Calculations on ZrTi2InN (zirconium titanium indium nitride) (space group P4/mmm, no. 123) with r2SCAN meta-GGA yield a nearest neighbours (Ti–N) of 2.09 Å, a nearest neighbours (Zr–N) of 2.30 Å and a nearest neighbours (Zr–In) of 2.95 Å.

Calculations on GeSbTe3 (space group R3m, no. 160) with r2SCAN+rVV10 yield a nearest neighbours (Ge–Te) of 2.80 Å and a nearest neighbours (Sb–Te) of 2.99 Å.

Calculations on NpHICl (space group R3m) with r2SCAN+rVV10 yield a nearest neighbours (Np–H) of 2.31 Å, a nearest neighbours (Np–Cl) of 2.87 Å and a nearest neighbours (H–I) of 3.14 Å.

With r2SCAN meta-GGA, we obtain for Mg3Si6As8 (space group P4332, no. 212) a nearest neighbours (Si–Si) of 2.31 Å, a nearest neighbours (Si–As) of 2.34 Å and a nearest neighbours (Mg–As) of 2.59 Å.

With r2SCAN meta-GGA, we obtain for Bi2InGaO6 (bismuth indium gallium oxide) (space group P21/c, no. 14) a nearest neighbours (Ga–O) of 2.00 Å, a nearest neighbours (In–O) of 2.18 Å and a nearest neighbours (Bi–O) of 2.24 Å.

With r2SCAN+rVV10, we obtain for NaBa2AcTe4 (sodium barium actinium telluride) (space group P2/m, no. 10) a nearest neighbours (Ac–Te) of 3.31 Å, a nearest neighbours (Na–Te) of 3.31 Å and a nearest neighbours (Ba–Te) of 3.47 Å.

With r2SCAN+rVV10, we obtain for C16H14F3N3O3 (space group P-1, no. 2) a nearest neighbours (H–O) of 0.99 Å, a nearest neighbours (C–H) of 1.08 Å, a nearest neighbours (C–O) of 1.22 Å, a nearest neighbours (C–F) of 1.34 Å, a nearest neighbours (C–N) of 1.36 Å and a nearest neighbours (C–C) of 1.38 Å.

With r2SCAN meta-GGA, we obtain for Hf4Cu2S (hafnium copper sulfide) (space group C2/m, no. 12) a nearest neighbours (Cu–Cu) of 2.44 Å and a nearest neighbours (Hf–S) of 2.47 Å.

Calculations on Mg2InVN4 (magnesium indium vanadium nitride) (space group Pmn21, no. 31) with r2SCAN meta-GGA yield a nearest neighbours (V–N) of 1.79 Å, a nearest neighbours (Mg–N) of 2.06 Å and a nearest neighbours (In–N) of 2.14 Å.

With r2SCAN meta-GGA, we obtain for Y2Au6In intermetallic (space group C2/m, no. 12) a nearest neighbours (Au–Au) of 2.85 Å, a nearest neighbours (Au–In) of 2.94 Å and a nearest neighbours (Y–Au) of 2.98 Å.

Calculations on BiCdNpO6 (bismuth cadmium neptunium oxide) (space group P-31c, no. 163) with r2SCAN meta-GGA yield a nearest neighbours (Np–O) of 2.02 Å, a nearest neighbours (Cd–O) of 2.30 Å and a nearest neighbours (Bi–O) of 2.36 Å.

Calculations on CoNi2PdAl4 intermetallic (space group R-3m, no. 166) with r2SCAN meta-GGA yield a nearest neighbours (Ni–Al) of 2.44 Å, a nearest neighbours (Co–Al) of 2.45 Å and a nearest neighbours (Pd–Al) of 2.55 Å.

Calculations on Y3Ni4Ge4 (yttrium nickel germanide) (space group Immm, no. 71) with r2SCAN meta-GGA yield a nearest neighbours (Ni–Ge) of 2.30 Å, a nearest neighbours (Y–Ge) of 3.01 Å and a nearest neighbours (Y–Ni) of 3.04 Å.

Calculations on YPdAl4Ge2 (space group R-3m) with r2SCAN meta-GGA yield a nearest neighbours (Pd–Al) of 2.51 Å, a nearest neighbours (Al–Ge) of 2.58 Å and a nearest neighbours (Y–Ge) of 2.96 Å.

Calculations on SrCaSn2Br8 (strontium calcium tin bromide) (space group P2/m, no. 10) with r2SCAN+rVV10 yield a nearest neighbours (Ca–Br) of 2.88 Å, a nearest neighbours (Sn–Br) of 2.97 Å and a nearest neighbours (Sr–Br) of 3.03 Å.

With r2SCAN meta-GGA, we obtain for LaRhPtSb2 (space group P4/nmm) a nearest neighbours (Pt–Sb) of 2.62 Å, a nearest neighbours (Rh–Sb) of 2.66 Å and a nearest neighbours (La–Rh) of 3.42 Å.

Calculations on La5GeBi2 (space group Pbam, no. 55) with r2SCAN+rVV10 yield a nearest neighbours (La–Ge) of 2.95 Å and a nearest neighbours (La–Bi) of 3.37 Å.

Calculations on PbMnPaO6 (lead manganese protactinium oxide) (space group C2, no. 5) with r2SCAN meta-GGA yield a nearest neighbours (Mn–O) of 1.93 Å, a nearest neighbours (Pa–O) of 2.12 Å and a nearest neighbours (Pb–O) of 2.13 Å.

Calculations on C18H42O2OsP2 (space group P-1, no. 2) with r2SCAN+rVV10 yield a nearest neighbours (H–C) of 1.09 Å, a nearest neighbours (Os–O) of 1.74 Å and a nearest neighbours (C–P) of 1.85 Å.

Calculations on BaPtAuAs2 (barium platinum gold arsenide) (space group P4/nmm, no. 129) with r2SCAN meta-GGA yield a nearest neighbours (Pt–As) of 2.54 Å, a nearest neighbours (Au–As) of 2.75 Å and a nearest neighbours (Ba–As) of 3.42 Å.

Calculations on Sr5Sn2Bi6 (space group Pbam) with r2SCAN+rVV10 yield a nearest neighbours (Sn–Bi) of 2.94 Å and a nearest neighbours (Sr–Bi) of 3.39 Å.

With r2SCAN meta-GGA, we obtain for Sc2TaNbC4 (scandium tantalum niobium carbide) (space group P2/m, no. 10) a nearest neighbours (Ta–C) of 2.22 Å, a nearest neighbours (Nb–C) of 2.23 Å and a nearest neighbours (Sc–C) of 2.32 Å.

With r2SCAN meta-GGA, we obtain for NaCuMnSe2 (sodium copper manganese selenide) (space group P3m1, no. 156) a nearest neighbours (Mn–Se) of 2.47 Å, a nearest neighbours (Cu–Se) of 2.49 Å and a nearest neighbours (Na–Se) of 2.94 Å.

Calculations on Sc6Bi3As2Te (space group C2/m, no. 12) with r2SCAN meta-GGA yield a nearest neighbours (Sc–As) of 2.74 Å, a nearest neighbours (Sc–Bi) of 2.90 Å and a nearest neighbours (Sc–Te) of 2.93 Å.